compound	symmetry	system	method	result
Y3Sc2AlN6	P3m1, no. 156	ordering with P3m1 symmetry, 21% of pairs unlike	PBE	energy relative to the P3m1 order with 29% unlike pairs 3.206 meV/atom
gallium selenide	-	freestanding sheet, +1.2% in-plane biaxial strain	PBEsol	ionization energy 5.8 eV